Computed values

Calculations on a top Zr atom (originally bonded to 6 O) carrying 1 dmae (the surface has 1 H on its O atoms; dmae = 2-dimethylaminoethoxide) on clean monoclinic ZrO2(-111) surface (simulation cell with a 1.33 nm² cross-section parallel to the surface) with r²SCAN+rVV10 yield a Bader charge of the Zr atom of 2.67 e, a total Bader charge of the ligands of -0.62 e, an outward displacement of the Zr atom of 0.03 Å, a length of the Zr atom's shortest bond to the surface of 2.06 Å and a number of the Zr atom's remaining bonds to the surface of 5.